{"compound": "BaZn2Si2O7", "space_group": "Cmcm, orthorhombic", "system": "Hg-on-Zn substitution (Hg_Zn), 8.33% Hg substitution", "method": "DD-r2SCANH", "calculated maximum bandgap in the neighbourhood of the Fermi energy [eV]": 6.678, "calculated energy gap between occupied and unoccupied states [eV]": 6.678}
{"compound": "ordered BeGeP0.5As1.5", "space_group": "C2, monoclinic", "system": "Sn-on-Ge substitution (Sn_Ge), 1-in-8 replacement", "method": "LC-ωPBE", "calculated maximum bandgap in the neighbourhood of the Fermi energy [eV]": 5.716, "calculated energy gap between occupied and unoccupied states [eV]": 5.716}
{"compound": "Ge2MgSb7Te14", "space_group": "Pm, monoclinic", "system": "dopants close together", "method": "HSE06 hybrid DFT", "calculated maximum bandgap in the neighbourhood of the Fermi energy [eV]": 0.599, "calculated energy gap between occupied and unoccupied states [eV]": 0.000}
{"compound": "CuH3NCl", "space_group": "I213", "method": "r2SCAN+D3(BJ)-ATM", "calculated maximum bandgap in the neighbourhood of the Fermi energy [eV]": 2.505, "calculated energy gap between occupied and unoccupied states [eV]": 2.505}
{"compound": "Ba2LaRuO6", "space_group": "R-3, rhombohedral", "system": "Se-on-O substitution (Se_O), 1-in-18 replacement", "method": "r2SCAN+rVV10", "remark": "not the ground state", "calculated maximum bandgap in the neighbourhood of the Fermi energy [eV]": 0.781, "calculated energy gap between occupied and unoccupied states [eV]": 0.781}
{"compound": "CsFeF4", "space_group": "P4/nmm, tetragonal", "system": "neutral Cs vacancy defect (Vac_Cs) (site 1 of 2), calculated in a cell of 24 atoms", "method": "HSEsol", "remark": "not the ground state", "calculated maximum bandgap in the neighbourhood of the Fermi energy [eV]": 2.577, "calculated energy gap between occupied and unoccupied states [eV]": 0.000, "total magnetic moment per cell [Bohr magnetons]": 19, "largest single-site spin moment (m_max) [Bohr magnetons]": 4.230}
{"compound": "In2AlPAs2", "space_group": "P3m1, trigonal", "method": "SCAN+rVV10", "calculated maximum bandgap in the neighbourhood of the Fermi energy [eV]": 0.710, "calculated energy gap between occupied and unoccupied states [eV]": 0.710}
{"compound": "Sr11LuO24", "space_group": "Amm2", "method": "HISS", "remark": "doubtful", "calculated maximum bandgap in the neighbourhood of the Fermi energy [eV]": 3.995}